1. ZnHfO3 in R-3: PBEsol VRH shear modulus G 41.07 GPa, Hill Young's modulus E_H 114.1 GPa, C11 304.4 GPa, C12 170.7 GPa, C13 102.5 GPa
2. B6Nb4Zr in Cmmm: PET-OMat-S (machine-learned potential) VRH shear modulus G 196.0 GPa, Hill Young's modulus E_H 467.0 GPa, VRH Poisson's ratio 0.191, isotropic aggregate V_P 8.503 km s⁻¹, shear sound speed (polycrystalline) 5.253 km s⁻¹, Θ_D (elastic) 770.6 K
3. BaO8Pd4 in R-3m: SevenNet-l3i5 (machine-learned potential) VRH shear modulus G 31.41 GPa, Hill Young's modulus E_H 81.86 GPa, C11 175.2 GPa, C12 70.87 GPa, C13 29.93 GPa, C33 78.63 GPa
4. CdEu2In6 in P-3m1: MACE-MPA-0 (machine-learned potential) VRH shear modulus G 13.19 GPa, Hill Young's modulus E_H 35.46 GPa, C11 54.93 GPa, C12 28.77 GPa, C13 28.39 GPa, C33 59.61 GPa
5. Au2Li7 in P-31m: SevenNet-l3i5 (machine-learned potential) VRH shear modulus G 7.64 GPa, Hill Young's modulus E_H 20.90 GPa, C11 37.50 GPa, C12 19.22 GPa, C13 16.34 GPa, C33 65.54 GPa
6. Al6GaN8Sc in P3m1: PBEsol VRH shear modulus G 91.66 GPa, Hill Young's modulus E_H 236.9 GPa, C11 344.3 GPa, C12 127.0 GPa, C13 109.8 GPa
7. Al2MgSe2Te2 in C2: r2SCAN VRH shear modulus G 19.03 GPa, Hill Young's modulus E_H 48.24 GPa, VRH Poisson's ratio 0.267, isotropic aggregate V_P 3.872 km s⁻¹, shear sound speed (polycrystalline) 2.182 km s⁻¹
8. vacancy-ordered double perovskite Rb2PdBr6 in Fm-3m: r2SCAN+D3(BJ) VRH shear modulus G 9.08 GPa, Hill Young's modulus E_H 23.29 GPa, VRH Poisson's ratio 0.283
9. Ba4Bi5Sn2 in P2/m: PET-OMat-S (machine-learned potential) VRH shear modulus G 11.62 GPa, Hill Young's modulus E_H 30.78 GPa, VRH Poisson's ratio 0.325, isotropic aggregate V_P 2.513 km s⁻¹, shear sound speed (polycrystalline) 1.281 km s⁻¹, Θ_D (elastic) 126.0 K
10. Co3Ni2Pd2 in C2/m: MACE-MPA-0 (machine-learned potential) VRH shear modulus G 90.35 GPa, Hill Young's modulus E_H 233.7 GPa, VRH Poisson's ratio 0.293, isotropic aggregate V_P 5.638 km s⁻¹, shear sound speed (polycrystalline) 3.050 km s⁻¹, Θ_D (elastic) 438.0 K
11. AsI2 in P-1: r2SCAN+D3(BJ) VRH shear modulus G 5.78 GPa, Hill Young's modulus E_H 14.37 GPa, VRH Poisson's ratio 0.243
12. Cu2Se5SnSr2 in C2/m: PET-OMat-S (machine-learned potential) VRH shear modulus G 16.26 GPa, Hill Young's modulus E_H 43.80 GPa, VRH Poisson's ratio 0.347, isotropic aggregate V_P 3.521 km s⁻¹, shear sound speed (polycrystalline) 1.706 km s⁻¹, Θ_D (elastic) 197.2 K
13. CsO4Rb2Tc in I-42m: MACE-MPA-0 (machine-learned potential) VRH shear modulus G 6.13 GPa, Hill Young's modulus E_H 16.90 GPa, C11 51.98 GPa, C12 17.38 GPa, C13 18.34 GPa, C33 20.65 GPa
14. Rb2S2Zn in Ibam: PET-OMAD-S (machine-learned potential) VRH shear modulus G 11.04 GPa, Hill Young's modulus E_H 28.83 GPa, VRH Poisson's ratio 0.305, isotropic aggregate V_P 3.329 km s⁻¹, shear sound speed (polycrystalline) 1.762 km s⁻¹, Θ_D (elastic) 193.0 K
15. ZrS (zirconium monosulfide) in P6_3mc: GFN1-xTB (tight binding) VRH shear modulus G 27.25 GPa, Hill Young's modulus E_H 69.64 GPa, E − E(P4/nmm) -88.62 meV atom⁻¹, VRH Poisson's ratio 0.278, isotropic aggregate V_P 4.561 km s⁻¹, shear sound speed (polycrystalline) 2.531 km s⁻¹
16. Mo2Ta in Fd-3m: MACE-MPA-0 (machine-learned potential) VRH shear modulus G 61.59 GPa, Hill Young's modulus E_H 169.3 GPa, C11 280.8 GPa, C12 197.2 GPa, C44 79.85 GPa, VRH Poisson's ratio 0.375